DFT results

formula  symmetry  case  theory  remark  result
alpha-Al2O3  R-3c  interstitial W, net spin 1 μB at charge +3 and 2 μB at charge +2, in a metastable form at charge +3  HSE06  one charge is never the lowest (negative U); the same atoms are lower as another defect; such values missed their lab check  luminescence band width at 0 K for capture of an electron by the defect with charge +3 0.76 eV; PL band width W(0 K) for hole capture by the +2 state 0.74 eV
anatase TiO2  I41/amd  N on O's site, net spin 1 μB at charge +2 and 0 μB at charge +1, in a metastable form at charge +2  HISS  one charge is never the lowest (negative U); the host also self-traps holes; such values missed their lab check  PL band width W(0 K) for hole capture by the +1 state 0.61 eV
4H-SiC  P63mc  Mg on Si's site next to a vacancy of Si, on the hexagonal site of Si and the quasi-cubic site of Si, net spin 2 μB at charge -2 and 3 μB at charge -3  HSE06  the same atoms are lower as another defect; the spin is unsure; may be a broken-symmetry spin state; the pair isn't bound at some charges; such values missed their lab check  luminescence band width at 0 K for capture of an electron by the defect with charge -2 0.32 eV; PL band width W(0 K) for hole capture by the -3 state 0.32 eV
hafnium zirconate (HfZrO4)  Pc, monoclinic  Ta-H pair (Ta_Hf–H_i), net spin 0 μB at charge +2 and 1 μB at charge +1  DD-r2SCAN  one charge is never the lowest (negative U); the pair isn't bound at some charges; the host also self-traps holes; such values missed their lab check  PL band width W(0 K) for hole capture by the +1 state 0.56 eV
HfSiO4  I41/amd  B on Si's site, net spin 1 μB at charge 0 and 0 μB at charge -1  HISS  such values missed their lab check  luminescence band width at 0 K for capture of an electron by the defect with charge 0 0.60 eV
zinc-blende SiGe  F-43m  Sb on Si's site next to a vacancy of Si, an ordered alloy, net spin 1 μB at charge 0 and 2 μB at charge -1  r2SCAN  the same atoms are lower as another defect; the spin is unsure; such values missed their lab check  luminescence band width at 0 K for capture of an electron by the defect with charge 0 0.08 eV; PL band width W(0 K) for hole capture by the -1 state 0.03 eV
monoclinic ZrO2  P21/c  Mn on Zr's site, net spin 4 μB at charge -1 and 5 μB at charge -2  HISS  such values missed their lab check  luminescence band width at 0 K for capture of an electron by the defect with charge -1 0.70 eV
zinc-blende ZnSe  F-43m  Ti on Zn's site, net spin 0 μB at charge +2 and 1 μB at charge +1  HSE06  such values missed their lab check  luminescence band width at 0 K for capture of an electron by the defect with charge +2 0.24 eV
cubic diamond (carbon)  -  substitutional Cd atom (CdC), net spin 1 μB at charge -1 and 0 μB at charge -2  r2SCAN  such values missed their lab check  luminescence band width at 0 K for capture of an electron by the defect with charge -1 0.17 eV
aluminium nitride (AlN)  -  Sb at the N position (SbN), net spin 2 μB at charge +2 and 1 μB at charge +1  DD-r2SCAN  the spin is unsure; such values missed their lab check  luminescence band width at 0 K for capture of an electron by the defect with charge +2 0.52 eV; PL band width W(0 K) for hole capture by the +1 state 0.49 eV
rhombohedral LaAlO3  R-3c  vacancy of Al, net spin 2 μB at charge +1 and 1 μB at charge 0, in a metastable form at charge 0  HSE06  the same atoms are lower as another defect; such values missed their lab check  luminescence band width at 0 K for capture of an electron by the defect with charge +1 0.57 eV
zinc-blende ZnS  -  vanadium at the Zn position, net spin 2 μB at charge +1 and 3 μB at charge 0  r2SCAN  such values missed their lab check  luminescence band width at 0 K for capture of an electron by the defect with charge +1 0.25 eV; PL band width W(0 K) for hole capture by the 0 state 0.25 eV